Calculated properties

tetragonal germania, Ga(Ge)–Si(Ge) center, charge +1, spin 1, about Cs symmetry, nucleus: Ge with 6 O at 1.82 to 1.98 Å, 1.98 Å from the atom with the most spin | DD-PBE0 on HSE06 geometries | ⁷³Ge quadrupolar coupling constant 20.8 MHz | Voronoi spin population of the atom -0.008 electrons
cubic yttria, Ge(Y)–H(i) center, charge -1, spin 1/2, on the Y site with 6 O at a mean 2.28 Å, about C1 symmetry, nucleus: Ge with 2 O at 1.92 to 1.93 Å, part of the defect and with the most spin | r2SCAN on HSE06 geometries (remark: this charge is never the stable one) | ⁷³Ge quadrupolar coupling constant 55.5 MHz | Voronoi spin population of the atom 0.436 electrons
diamond (carbon), Ge(C)–V(C) center, charge +1, spin 1/2, about C2h symmetry, nucleus: Ge with 6 C at 2.02 to 2.04 Å, part of the defect, 2.02 Å from the atom with the most spin | HSE06 hybrid DFT (remark: the sign means little, as η is near 1) | ⁷³Ge quadrupolar coupling constant 16.7 MHz | asymmetry of the EFG tensor 0.97
wurtzite aluminum nitride, Be(Al)–Ge(Al) center, charge +1, spin 1/2, about C1 symmetry, nucleus: Ge with 4 N at 1.87 to 1.88 Å, part of the defect, 3.75 Å from the atom with the most spin | DD-PBE0 on HSE06 geometries (remark: the sign means little, as η is near 1) | ⁷³Ge quadrupolar coupling constant -10.5 MHz
A-lanthana, Ge(La)–Ge(La) center, charge -1, spin 1/2, about C1 symmetry, nucleus: Ge with 3 O at 1.93 to 1.97 Å, part of the defect, 4.18 Å from the atom with the most spin | r2SCAN on HSE06 geometries (remark: this charge is never the stable one) | ⁷³Ge quadrupolar coupling constant 64.4 MHz | Voronoi spin population of the atom 0.000 electrons
sapphire (aluminum oxide), Ge(Al)–Zn(Al) center, charge +1, spin 1/2, about C1 symmetry, nucleus: Ge with 6 O at 1.81 to 1.96 Å, part of the defect, 3.22 Å from the atom with the most spin | r2SCAN on HSE06 geometries | ⁷³Ge quadrupolar coupling constant 13.7 MHz | Voronoi spin population of the atom 0.000 electrons